Simulation summary

[r²SCAN molecular dynamics] clean W(110) + 7.1 O/nm², recoil ejection of W from the surface, single MD trajectory, 14.09 eV outward normal recoil of W (10 W-W, 2 W-O surface bonds, depth 1.15 Å below the top atom), cell area 0.85 nm², 0 K: rise of the W (at 140.06 fs) = 3.53 Å, rise of the W (at 182.01 fs) = 4.02 Å, rise of the W (at 232.31 fs) = 4.52 Å, rise of the W (at 286.3 fs) = 5.01 Å